Calculated properties

Calculations on a (100)-oriented surface of BaSrSi (Pnma, No. 62) (4.2 Å thick) with PET-OMat-S+D3(BJ) (machine-learned potential) yield a specific surface energy of 0.57 J m⁻². Calculations on a (100)-oriented surface of NiPS (P21/c, No. 14) (11.0 Å thick) with DFT-HSE06 (remark: doubtful: it includes the strain energy of another functional's geometry) yield a specific surface energy of 0.22 J m⁻². With DFT-r2SCAN, we obtain for the (110) surface of Mg2PtSn (P4/mmm) (6.6 Å film) a specific surface energy of 0.92 J m⁻². With optB86b-vdW, we obtain for a (110)-oriented surface of LiBi (P4/mmm, No. 123) (21.3 Å thick) (remark: doubtful: it includes the strain energy of another functional's geometry) a specific surface energy of 0.48 J m⁻². With vdW-DF2, we obtain for a (001)-oriented surface of Ca8Y (I4/mmm, No. 139) (10.9 Å thick) (remark: doubtful: it includes the strain energy of another functional's geometry) a specific surface energy of 0.46 J m⁻². Calculations on a (100)-oriented surface of Pt4Pd3Sb (I4/mmm, No. 139) (4.0 Å thick) with PET-OMat-S (machine-learned potential) yield a specific surface energy of 1.45 J m⁻². With r2SCAN+rVV10, we obtain for a (100)-oriented surface of Nb5Ni (Cmmm, No. 65) (9.1 Å thick) a specific surface energy of 2.51 J m⁻². Calculations on the (110) surface of TiTaIr2 (P4/mmm) (10.2 Å film) with r2SCAN+SOC (remark: doubtful: it includes the strain energy of another functional's geometry) yield a specific surface energy of 2.65 J m⁻². Calculations on the (101) surface of Hf3Zn2In (P4/mmm) (11.7 Å film) with PET-OMat-S (machine-learned potential) yield a specific surface energy of 1.49 J m⁻². Calculations on a (010)-oriented surface of MgPt2Si2 (C2/m, No. 12) (10.3 Å thick) with DFT-HSE06 (remark: doubtful: it includes the strain energy of another functional's geometry) yield a specific surface energy of 2.08 J m⁻². With DFT-r2SCAN, we obtain for the (11-20) surface of In5NAs3Sb (R3m) (6.3 Å film) a specific surface energy of 0.44 J m⁻². Calculations on a (010)-oriented surface of CaAu3Sn3 (P21/m, No. 11) (4.7 Å thick) with PET-MAD-S 1.6 (machine-learned potential) yield a specific surface energy of 0.62 J m⁻².